Computed values

- KCaP (No. 194): HSEsol average volume per atom 24.6 Å3/atom